DFT results

Within transition-state theory on rev-vdW-DF2//r²SCAN+rVV10, the reaction MoF6 → MoF5* + F* at a full inhibitor layer of acetylacetone (enol) (bound by Hacac → C5H7O2* + ½ H2; 3.4 per nm²) on TiN(100) (clean surface) (1.78 nm² cell, gas at 10 Pa) (remark: not checked against measurements; a product has no bond to the surface, and might desorb; each molecule is taken to wait as the bound ion; from a constrained structure, not a true saddle; its electronic state is in doubt; the top may be a constrained point on the way into the layer; with estimated vibrations) is found to have a lg(k_rev/s⁻¹), T = 400 °C of -3.1.
The reaction [C8H17O3P]H* + MoO2Cl2 → [C8H17O3P]MoO2Cl* + HCl at a full inhibitor layer of octylphosphonic acid (bound by OctPO3H2 → OctPO3H2*; 4.5 per nm²), less one molecule per cell, on amorphous Al2O3 with 7.2 OH per nm² (1.11 nm² cell, gas at 10 Pa) was studied in transition-state theory on HSE06-D3(BJ)//r²SCAN+rVV10 (remark: not checked against measurements; a chelated product may be lower; from a constrained structure, not a true saddle; one patch of a glass that a learned potential made; the products lie above the transition state; the reference layer relaxed to a lower form; the slab has a lower form; with estimated vibrations), where its log10 of net reaction events per site per second at 250 °C, disregarding competing reactions equals 0.9, its log10 of net reaction events per site per second at 400 °C, disregarding competing reactions equals 1.0 and its log10 of net reaction events per site per second at 550 °C, disregarding competing reactions equals 1.0.
Within transition-state theory on HSE06-D3(BJ)//r²SCAN+rVV10, the reaction O-H* + Hf(NMe2)4 → O-Hf(NMe2)3* + HNMe2 (Hf(NMe2)4 = tetrakis(dimethylamido)hafnium) at a full inhibitor layer of 1-hexyne (bound by BuCCH + OH* → C6H9* + H2O; 5.0 per nm²), less one molecule per cell, on a-HfO2 slab with 6.7 surface OH per nm² (1.19 nm² cell, gas at 10 Pa) (remark: not checked against measurements; a surface atom is drawn up, over an unknown barrier; an unconfirmed saddle; one patch of a glass that a learned potential made; the separated products may be too high; with estimated vibrations) is found to have a log10 of net reaction events per site per second at 150 °C, disregarding competing reactions of -17.3, a log10 of net reaction events per site per second at 250 °C, disregarding competing reactions of -15.0 and a log10 of net reaction events per site per second at 350 °C, disregarding competing reactions of -13.5.
The reaction C4H7O2* + H2O → nPrCOOH + OH* at a full inhibitor layer of butanoic acid (bound by nPrCOOH + OH* → C4H7O2* + H2O; 3.4 per nm²) on amorphous SiO2 with 4.1 OH per nm² (1.45 nm² cell) was studied in HSE06-D3(BJ)//r²SCAN+rVV10 (remark: r2SCAN+rVV10 missed its lab check on layers' densities and losses; a higher saddle may lie on the way; one patch of a glass that a learned potential made; the slab has a lower form), where its ΔE‡ (from the adsorbed state) equals 0.94 eV and its apparent activation energy relative to the separated reactants equals 0.49 eV.
Within r²SCAN+rVV10, the reaction [C4H9S]* + MoCl5 → Cl* + [C4H9S]MoCl4 at a full inhibitor layer of butanethiol (bound by BuSH → C4H9S* + ½ H2; 5.9 per nm²) on clean (100) surface of copper (1.01 nm² cell) (remark: not checked against measurements; a lower path may exist; an inhibitor lifts off the surface, over an unknown barrier; from a constrained structure, not a true saddle; includes a rearrangement of the surface; other bonds change too; the top may be a constrained point on the way into the layer) is found to have an apparent activation energy relative to the separated reactants of -0.12 eV.
Within transition-state theory on ωB97M-V//r²SCAN+rVV10, the reaction MoOF3* + H2 → MoHOF2* + HF on a-MoO3:OH (4.1 nm⁻², Mo native-oxide model) after MoOF4 chemisorption, O-H* + MoOF4 → O-MoOF3* + HF (1.46 nm² cell, gas at 10 Pa) (remark: not checked against measurements; from a constrained structure, not a true saddle; one patch of a glass that a learned potential made; the precursor's own reaction is doubtful; with estimated vibrations) is found to have a log10 of the reactive uptake coefficient at 250 °C of -15.7.
The reaction O-H* + Ru(EtCp)2 → O-Ru(EtCp)* + EtCpH (Ru(EtCp)2 = bis(ethylcyclopentadienyl)ruthenium) on OH/H-terminated Si0.5Ge0.5(100) (Si-OH and Ge-H on every dimer, alternating from side to side along the row) (1.22 nm² cell) was studied in HSE06-D3(BJ)//r²SCAN+rVV10 (remark: not checked against measurements; one random arrangement of the alloy), where its reaction energy from the separated reactants to the adsorbed products equals 0.48 eV, its ΔE, separated reactants → separated products equals 2.07 eV, its net reaction energy with reactants and products at infinite separation and the surface annealed equals 1.53 eV and its desorption energy of the gaseous by-product equals 1.60 eV.
The reaction [C6H5O]* + Hf(NMe2)4 → NMe2* + [C6H5O]Hf(NMe2)3 (Hf(NMe2)4 = tetrakis(dimethylamido)hafnium) at a full inhibitor layer of phenol (bound by phenol → C6H5O* + H*; 1.7 per nm²) on non-crystalline Si3N4 with 4.3 surface NH2 and 4.3 surface NH per square nanometer (1.16 nm² cell) was studied in ωB97M-V//r²SCAN+rVV10 (remark: not checked against measurements; its edge-sharing tetrahedra may be unusually reactive; one patch of a glass that a learned potential made; the slab has a lower form), where its reaction energy from the separated reactants to the adsorbed products equals -1.05 eV and its ΔE, separated reactants → separated products equals -0.05 eV.
Within transition-state theory on r²SCAN+rVV10, the reaction N-H* + Ru(tmm)(CO)3 → N-Ru(CO)3(tmm·H)* (Ru(tmm)(CO)3 = tricarbonyl(trimethylenemethane)ruthenium) on silicon (100)-(2×1) surface in which every dimer carries one NH2 group and one hydrogen atom (NH2 always on the same side of the row) (1.18 nm² cell, gas at 10 Pa) (remark: this method missed its lab check on sticking probabilities; the saddle may be that of another motion; with estimated vibrations) is found to have an Arrhenius activation energy at 250 °C, relative to the adsorbed state of 1.05 eV, a lg(A/s⁻¹) for the forward reaction of the adsorbed reactant, T = 250 °C of 11.8, a log10(k/s⁻¹) from the adsorbed state at 250 °C of 1.7, a lg(k_rev/s⁻¹), T = 250 °C of 7.0 and a log10 of the site-normalised forward rate (s⁻¹) at 250 °C, reverse step neglected of -7.5.
The reaction C4H7O* + H2O → C4H8O + OH* at a full inhibitor layer of butanoic acid (bound by nPrCOOH → C4H7O* + O* + ½ H2; 4.0 per nm²) on clean (110) surface of tungsten (1.48 nm² cell) was studied in r²SCAN+rVV10, where its QTAIM charge of the reacting C atom at the transition state equals -0.32 e and its QTAIM charge of the reacting H atom at the transition state equals 0.51 e.
Within transition-state theory on rev-vdW-DF2//r²SCAN+rVV10, triisobutylaluminium adsorbed on a full inhibitor layer of butanethiol (bound by BuSH → C4H9S* + ½ H2; 5.7 per nm²), less one molecule per cell, on bare Ru(0001) (1.57 nm² cell, gas at 10 Pa) (remark: not checked against measurements; with estimated vibrations) is found to have a lg θ_eq for molecular adsorption at 250 °C, with no reactions considered of -9.6.
The reaction [C4H9O3P]H* + HfCl4 → [C4H9O3P]HfCl3* + HCl at a full inhibitor layer of butylphosphonic acid (bound by BuPO3H2 → PC4H10O3* + H*; 2.8 per nm²) on native cobalt oxide, modelled as wurtzite CoO(0001) with 5.7 bridging OH/nm² (1.40 nm² cell, gas at 10 Pa) was studied in transition-state theory on r²SCAN+rVV10 (remark: not checked against measurements; a chelated product may be lower; the rate leaves out the wait in a deeper state, so may be far too fast; with estimated vibrations), where its Arrhenius activation energy for desorption of the gaseous product at 250 °C equals 0.43 eV, its log10 of the product desorption prefactor in s⁻¹ (250 °C) equals 15.9 and its log10 of the rate coefficient for desorption of the gaseous product in s⁻¹ at 250 °C equals 11.8.
The reaction Hf(NMe2)4 → C8H23HfN4* + H* (by C-H scission; Hf(NMe2)4 = tetrakis(dimethylamido)hafnium) at a full inhibitor layer of aniline (bound by aniline → C6H6N* + ½ H2; 3.4 per nm²) on W-terminated WC(0001), bare (0.88 nm² cell) was studied in rev-vdW-DF2//r²SCAN+rVV10 (remark: not checked against measurements; from a constrained structure, not a true saddle; the layer has a lower form), where its apparent activation energy relative to the separated reactants equals 1.37 eV and its change in transition-state energy due to the inhibitor (inhibited − uninhibited, most favorable site on each) equals 4.38 eV.
MoO2Cl2 adsorbed on a full inhibitor layer of butanethiol (bound by BuSH + OH* → C4H9S* + H2O; 5.8 per nm²), less one molecule per cell, on hydroxylated (0001) face of hexagonal La2O3 at an areal OH density of 10.0 nm⁻² (1.20 nm² cell) was studied in transition-state theory on optB88-vdW//r²SCAN+rVV10 (remark: not checked against measurements; the slab has a lower form; the surface has many forms, and lower ones may exist; with estimated vibrations), where its decadic logarithm of the molecular desorption rate constant in s⁻¹ at 250 °C equals 11.0, its decadic logarithm of the molecular desorption rate constant in s⁻¹ at 400 °C equals 12.2 and its decadic logarithm of the molecular desorption rate constant in s⁻¹ at 550 °C equals 13.0.
The reaction [C4H7O]* + Hf(NMe2)4 → NMe2* + [C4H7O]Hf(NMe2)3* (Hf(NMe2)4 = tetrakis(dimethylamido)hafnium) at a full inhibitor layer of butanal (bound by butanal → C4H7O* + ½ H2; 6.1 per nm²), less one molecule per cell, on bare Co(0001) (1.47 nm² cell) was studied in rev-vdW-DF2//r²SCAN+rVV10 (remark: not checked against measurements; from a constrained structure, not a true saddle; the reference layer relaxed to a lower form), where its apparent activation energy relative to the separated reactants equals 3.44 eV and its ΔE‡ (from the adsorbed state) equals 3.99 eV.
Within r²SCAN+rVV10, the reaction N-H* + Hf(NMe2)4 → N-Hf(NMe2)3* + HNMe2 (Hf(NMe2)4 = tetrakis(dimethylamido)hafnium) at a full inhibitor layer of (dimethylamino)trimethylsilane (bound by SiMe3(NMe2) + H* → SiC3H9* + C2H7N; 2.5 per nm²) on a-Si2N2O with NH2, OH and NH surface densities of 1.7, 3.4 and 3.4 nm⁻² (1.18 nm² cell) (remark: one patch of a glass that a learned potential made; the slab has a lower form) is found to have a shorter reacting H–N bond distance at the saddle point of 1.13 Å, a reacting H-N distance at the transition state (longer of two) of 1.54 Å, a shorter reacting Hf–N bond distance at the saddle point of 2.25 Å and a reacting Hf-N distance at the transition state (longer of two) of 3.07 Å.
The reaction O-H* + HfCl4 → O-HfCl3* + HCl at a full inhibitor layer of butanethiol (bound by BuSH + OH* → C4H9S* + H2O; 3.8 per nm²), less one molecule per cell, on disordered RuO2 layer on Ru(0001), with 3.8 OH per nm² (a model of ruthenium's native oxide) (1.57 nm² cell, gas at 10 Pa) was studied in transition-state theory on r²SCAN+rVV10 (remark: not checked against measurements; its electronic state is in doubt; one patch of a glass that a learned potential made; the reference layer relaxed to a lower form; with estimated vibrations), where its log10 of net reaction events per site per second at 150 °C, disregarding competing reactions equals 0.5, its log10 of net reaction events per site per second at 250 °C, disregarding competing reactions equals 2.8 and its log10 of net reaction events per site per second at 350 °C, disregarding competing reactions equals 3.3.
The reaction [C4H9S]* + Hf(NMe2)4 → NMe2* + [C4H9S]Hf(NMe2)3 (Hf(NMe2)4 = tetrakis(dimethylamido)hafnium) at a full inhibitor layer of butanethiol (bound by BuSH → C4H9S* + H*; 3.6 per nm²) on bare CoSi2(111), ending in a Si-Co-Si trilayer (1.10 nm² cell, gas at 10 Pa) was studied in transition-state theory on rev-vdW-DF2//r²SCAN+rVV10 (remark: not checked against measurements; a higher saddle may lie on the way; from a constrained structure, not a true saddle; the true top may be higher; with estimated vibrations), where its log10(k/s⁻¹) from the adsorbed state at 250 °C equals -28.0.
The reaction Ru(EtCp)(dmpd) → Ru(EtCp)* + dmpd* (Ru(EtCp)(dmpd) = (2,4-dimethylpentadienyl)(ethylcyclopentadienyl)ruthenium) on bare TiSi2 (C54) (001) (1.57 nm² cell, gas at 10 Pa) was studied in transition-state theory on r²SCAN+rVV10 (remark: this method missed its lab check on sticking probabilities; a higher saddle may lie on the way; the adsorbed molecule has a nearly broken bond; the saddle may be that of another motion; the slab has a lower form), where its Arrhenius activation energy at 250 °C, relative to the adsorbed state equals 0.75 eV, its lg(A/s⁻¹) for the forward reaction of the adsorbed reactant, T = 250 °C equals 14.6 and its log10(k/s⁻¹) from the adsorbed state at 250 °C equals 7.4.